DFT results

Crystal & Space group & Functional & Remark & Result \\
\hline
monoclinic AgGeF$_5$ & C2/c & r²SCAN & - & valence-band hole effective mass at an angle of 18° to the reciprocal axis c* 32 m_0; hole effective mass at 18° from the a axis 47 m_0 \\
monoclinic Ag$_4$Te$_3$Se$_2$ & C2/m & r2SCAN+rVV10 & - & Te–Se nearest-neighbor distance 2.58 Å; Ag–Se nearest-neighbor distance 2.59 Å; Ag–Te nearest-neighbor distance 2.69 Å \\
RbEr(SeO3)Cl2 & P21/c & r²SCAN & 4f levels left out & hydrostatic pressure coefficient of the energy gap -50.0 meV/GPa; theoretical volumetric deformation potential of the energy gap 1.22 eV; theoretical hydrostatic deformation potential of the lowest direct gap (dE/d ln V) 1.09 eV; bulk modulus 24.3 GPa \\
hexagonal La$_5$Pt$_3$ & P6$_3$/mcm & r²SCAN & - & E$_{form}$ -0.97 eV/atom \\
2H-CrS$_2$ & - & r2SCAN+rVV10 & - & E above hull 179 meV atom⁻¹; atomisation energy per atom 4.00 eV/atom; D$_{calc}$ 3.78 g/cm³ \\
Mg3Pt5 & Cmmm & r²SCAN & - & N(E$_F$) with SOC 0.50 per eV per atom; cohesive energy including spin-orbit coupling 4.59 eV/atom \\
Y3Ir2Cu2Si4 & Immm & r²SCAN & - & EFG V$_{zz}$ (Cu) 3.76 ×10²¹ V/m²; asymmetry parameter η of the Cu EFG tensor 0.36; Cu quadrupolar coupling magnitude 20.0 MHz; highest NQR transition frequency for Cu 10.2 MHz \\
Ta3Nb3Sn2 & Pmm2 & r²SCAN & - & worst-axis ρ$_{0λ}$ 13.0 ×10⁻¹⁶ Ω m² \\
monoclinic K$_3$CeAc$_2$S$_6$ & C2/m & r2SCAN+rVV10 & - & Ce–S nearest-neighbor distance 2.89 Å; Ac–S nearest-neighbor distance 2.99 Å; K–S nearest-neighbor distance 3.22 Å \\
tetragonal GaZrSe & I4/mmm & r²SCAN & - & n(Ga 4s) per atom summed over filled states 1.1; occupied Ga 4s band centre relative to E$_F$ -6.23 eV; n(Ga 4p) per atom summed over filled states 2.2; occupied Ga 4p band centre relative to E$_F$ -2.76 eV; n(Zr 4d) per atom summed over filled states 3.0; occupied Zr 4d band centre relative to E$_F$ -2.53 eV \\
HfZrGe2Sb2 & P4mm & r²SCAN & - & average Bader charge of Hf 1.50 e; average Bader charge of Zr 1.46 e; average Bader charge of Ge -0.64 e; average Bader charge of Sb -0.84 e \\
tetragonal Fe$_2$AlGe & P4/mmm & r²SCAN & - & spectral reflectance R(λ) at 450 nm 45 %; spectral reflectance R(λ) at 550 nm 44 %; spectral reflectance R(λ) at 633 nm 49 %; spectral reflectance R(λ) at 650 nm 49 % \\